DFT results

the gas-phase dissociative ionization e⁻ + Mg(NH2)(NHtBu) → Mg(NH2) + NHtBu⁺ (rearranged) + 2 e⁻; ωB97M-V//ωB97X-D3(BJ) (remark: not checked against measurements); thermodynamic threshold (T = 0 K): 8.32 eV
GaAs in F-43m, N_As substitutional defect in the As core of a 60° full dislocation, Burgers vector 1/2⟨110⟩, line along ⟨110⟩, glide plane (111), core structure: glide set, with a 5/7 ring and a single period, one defect per 16.0 Å of line; r2SCAN (remark: this method missed its lab check in Si); dislocation binding energy for a Fermi level 0.16 eV above the valence band maximum, positive if attractive: 1.12 eV; dislocation binding energy for a Fermi level 0.72 eV above the valence band maximum, positive if attractive: 1.12 eV
wurtzite AlN in P63mc, Hf on Al's site next to Sc on Al's site, charge 0, spin 1/2, about C1 symmetry, nucleus: Al with 4 N at 1.88 to 1.89 Å, 5.4 Å from the atom with the most spin; HSE06; aluminum-27 nuclear quadrupole coupling eQV_zz/h: 1.73 MHz; EFG asymmetry (Vxx − Vyy)/Vzz: 0.33; spin density integrated over the atom's Voronoi cell: 0.005 electrons; local s-channel spin population (PAW-sphere projection): 0.002 electrons; site-projected net spin of p character (PAW sphere): 0.002 electrons
α-cristobalite SiO2(101) with a single-silanol density of 4.9 nm⁻², band of the O-H stretch of weakly hydrogen-bonded OH bonded to Si (one mode per cell) at the reacting site after the step O-HfCl3* + H2Se → O-HfCl2(SeH)* + HCl (earlier: HfCl4 binds at O-H and loses Cl as HCl), simulation cell of 1.6 nm²; PBEsol (remark: not checked against measurements; the product may have lower forms; rough, from few k-points); in-plane infrared intensity Ix + Iy per cell: 1500 km/mol
gaseous CoCp(NMe3), name: (cyclopentadienyl)(trimethylamine)cobalt; r2SCAN-D4//ωB97X-D3(BJ) (remark: not checked against measurements; the ion is at best metastable; a dipole-bound anion wouldn't show in this basis); adiabatic EA with the anion optimized to a complex of weakly interacting fragments: -0.44 eV
4H-SiC, titanium substitutional on silicon next to a phosphorus substitutional on silicon, 4H structure, charge state +1, defect point group C1; RPBE at r2SCAN's lattice; mean P–C distance (defect P to 4 C neighbours): 1.814 Å
a-Si3N4 with NH2 and NH surface densities of 4.3 and 4.3 nm⁻², band of the umbrella of CH3 bonded to N (6 modes per cell) at the reacting site after the step N-H* + Hf(NMe2)4 → N-Hf(NMe2)3* + HNMe2, simulation cell of 1.2 nm²; r2SCAN+rVV10 (remark: such values missed their lab check in r2SCAN+rVV10; one small patch, and a learned potential made the glass; the product may have lower forms); harmonic wavenumber of the lowest mode in the band: 1413 cm⁻¹; highest harmonic frequency in the band: 1447 cm⁻¹
amorphous indium gallium zinc oxide with an atomic ratio of In:Ga:Zn = 2:3:1, O atom (bonded to 2 In and 1 Ga; 3.27 Å from the defect) at an O vacancy holding one H (charge +1; as H on metal; the missing O was bonded to 2 In and 2 Ga; nearest metals Ga at 1.9 Å, In at 2.3 Å, Ga at 2.5 Å, In at 2.8 Å and Ga at 3.6 Å); r2SCAN (remark: such values missed their lab check; a learned potential made the glass); ¹⁷O QCC (C_Q): 5.58 MHz; electric-field-gradient (EFG) asymmetry η: 0.27
hydrolytic Si–N scission by the acid H3O⁺(aq) in a Si(OH)3-NHSiH3 cluster representing silicon nitride, plus 6 explicit H2O, etchant conc. 1 M, proceeding associatively; LC-ωPBE-D3(BJ)/SMD//B3LYP-D4 (remark: this method missed its lab check; ωB97M-V's Si-N barriers are far below those from measured etch rates); activation free energy at 25 °C (largest rise from the reactants or any earlier minimum): 41.2 kJ mol⁻¹; common logarithm of the transition-state theory (TST) rate per bond per second in 1 molar etchant at 25 °C: 5.6
amorphous ternary oxide containing indium and gallium in a mole ratio of 1 to 1, H atom (neighbours In at 1.79 Å (which has 4 O), In at 2.01 Å (4 O); nearest O at 2.52 and 2.67 Å) at an O vacancy holding two H (charge +2; as one H on metal and a hydroxyl; the missing O was bonded to 3 In and 1 Ga; nearest metals In at 2.0 Å, In at 2.2 Å, Ga at 2.4 Å, In at 2.8 Å and In at 3.8 Å); LAK on r2SCAN geometries (remark: such values missed their lab check, which had only other elements; a learned potential made the glass); NQCC C_Q for ²H: 0.070 MHz; electric-field-gradient (EFG) asymmetry η: 0.13
clean CaO(100) slab, top Ca atom (originally bonded to 5 O) carrying 1 OCH3 (the surface has 1 H on its O atoms), cell area 1.37 nm²; r2SCAN+rVV10; QTAIM charge of the Ca atom: 1.56 e; combined Bader charge of the ligands: -0.81 e; Ca atom outward displacement: 0.14 Å; shortest calcium–surface bond length: 2.33 Å; number of remaining Ca–surface bonds: 5
monoclinic HfO2 in P21/c, C on O's site next to Ca on Hf's site, charge 0, spin 1, on the O site with 3 Hf at a mean 2.08 Å, about C1 symmetry, nucleus: Ca with 6 O at 2.16 to 2.36 Å and 1 C at 2.42 Å, part of the defect, 2.42 Å from the atom with the most spin; r2SCAN on HSE06 geometries (remark: the isotropic part lacks core polarization); isotropic hyperfine coupling constant a_iso of ⁴³Ca: 0.06 MHz; anisotropic ⁴³Ca hyperfine constant b (A∥ = a + 2b): -1.21 MHz
pristine InAs (110) facet, N atom (in H3N2; bonded to H and N, and to In of the surface) of the adsorbed product of the step N2H4 → NHNH2* + H* (N2H4 dissociates at a bond to H), adsorbed at an areal density of 0.64/nm²; r2SCAN+rVV10 (remark: the product may have lower forms); N–H bond length: 1.02 Å; d(N–N): 1.45 Å; N–In bond length to the surface: 2.15 Å; height above the topmost non-hydrogen atom of the adsorbate-free surface: 1.2 Å
aqueous Sc(OH)F(H2O)-NHSc(OH)2(H2O) + HF + H3O⁺ reaction (Sc–N cleavage, ScN cluster model), route starting with metal binding of the new group, in 1 M pre-associated etchant with 3 extra explicit solvent waters; ωB97M-V/C-PCM//B3LYP-D4 (remark: this method missed its lab check; the change with temperature is unreliable; the metal has fewer neighbors than in many solids, so may react far more easily than its film; the metal may hold too few waters; ωB97M-V's barriers on metals are below measured ones; forms with a further bridge, which can be much lower, were left out); log10 of the per-bond transition state theory rate in s⁻¹ at 80 °C with 1 M preformed etchant complex: 2.9
a CuInP2S6-type monolayer of CuGaP2Se6 in its polar form, the polar form is taken with its dipole pointing up, in an applied vertical field D/ε0, positive upward, atoms held fixed; LDA (remark: not checked against measurements); area-normalized OOP electronic polarizability over ε_0 (slope of the potential step ΔV vs. applied field): 5.50 Å
the gas-phase dissociation CuCl(NH3)⁻ → Cu(NH3)⁻ (as loosely held pieces) + Cl; ωB97M-V//ωB97X-D3(BJ) (remark: not checked against measurements); dissociation energy (T = 0 K): 4.41 eV